DFT results

| crystal | system | method | remark | result |
|---|---|---|---|---|
| unsupported 5-cation-layer HfO2 (100) slab cleaved from the tetragonal P42/nmc phase | indexed on a 3.6 × 3.6 × 5.2 Å cell, bare | r2SCAN+rVV10 | not checked against measurements | avg. bond length of surface O (CN = 3) 2.16 Å; average Bader charge on surface O atoms bonded to 3 cations -1.33 e |
| a free-standing (011) film of 8 cation layers cut from polar orthorhombic (Pca21) ZrO2 | polar axis c, with 5 H2O taken up on each face per 38 Å² cell | r2SCAN+rVV10 | not checked against measurements | mean bond distance from O to its 3 nearest-neighbor cations at the surface the polarization points away from 2.08 Å; average Bader charge of O bonded to 3 cations at the negative polar face -1.29 e; mean bond distance to the cation for 1-coordinate OH on the negatively polarised face 2.07 Å; average QTAIM charge of OH with 1 cation neighbor at the surface with negative polarization charge -0.66 e; mean bond length ⟨d⟩ between OH and its 2 cation neighbours on the face with negative bound charge 2.17 Å; average Bader charge of OH coordinated to 2 cations on the negatively polarized surface -0.71 e |
| free-standing (-111) slab of monoclinic (P21/c) Hf0.5Zr0.5O2 with 3 cation layers | Hf and Zr in alternate planes, with 4 × (O replaced by 2 F) on each face per 44 Å² cell | r2SCAN+rVV10 | not checked against measurements | avg. bond length of surface O (CN = 3) 2.07 Å; average Bader charge on surface O atoms bonded to 3 cations -1.25 e; avg. bond length of surface O (CN = 4) 2.19 Å; average Bader charge on surface O atoms bonded to 4 cations -1.32 e |
| free-standing (01-11) film of 6 cation layers cut from hexagonal (P-3m1) La2O3 | indexed on a 3.9 × 3.9 × 6.1 Å cell, in-plane lattice relaxed, with areas as cut, bare | r2SCAN+rVV10 | not checked against measurements | avg. bond length of surface O (CN = 3) 2.34 Å; average Bader charge on surface O atoms bonded to 3 cations -1.36 e; avg. bond length of surface O (CN = 4) 2.35 Å; average Bader charge on surface O atoms bonded to 4 cations -1.34 e; avg. bond length of surface O (CN = 5) 2.68 Å; average Bader charge on surface O atoms bonded to 5 cations -1.44 e |
| β-Ga2O3(100) slab in vacuum (6 cation layers, bulk space group C2/m) | indexed on a 12.2 × 3.0 × 5.8 Å cell, 2×1 cell, with 2 H2O taken up on each face per 35 Å² cell | r2SCAN+rVV10 | not checked against measurements; sensitive to the arrangement of H | ⟨dM–O⟩ for μ_3-O at the lower-E_vac surface 1.96 Å; mean Bader (AIM) charge per O atom bonded to 3 cations at the face whose vacuum level lies lower -1.30 e; average bond distance d_avg on the lower-vacuum-level face for H2O coordinated by 1 cation 2.22 Å; mean QTAIM charge of H2O bonded to 1 cation at the surface with the lower vacuum energy level 0.03 e |
| freestanding (0001)-oriented film of wurtzite ZnO (P63mc, 5 cation layers thick) | bare, faces named by its polarization as cut | r2SCAN+rVV10 | not checked against measurements; the film left that phase as it relaxed, and what it became depends on the search | ⟨M–O⟩ bond length of 3-coordinated O at the positive polar (P⁺) termination 1.87 Å; average Bader charge of O_3c on the P+ surface -1.26 e |
| free-standing Al2O3(001) (θ parent phase, C2/m, thickness of 6 cation layers) | indexed on a 11.8 × 2.9 × 5.6 Å cell, 2×1 cell, with 2 H2O taken up on each face per 34 Å² cell | r2SCAN+rVV10 | not checked against measurements | avg. bond length of surface O (CN = 3) 1.78 Å; average Bader charge on surface O atoms bonded to 3 cations -1.66 e; avg. bond length of surface O (CN = 4) 1.93 Å; average Bader charge on surface O atoms bonded to 4 cations -1.68 e; avg. M–OH bond length (surface OH, bound to 1 cation) 1.74 Å; average Bader charge per surface OH with 1 cation neighbor -0.82 e |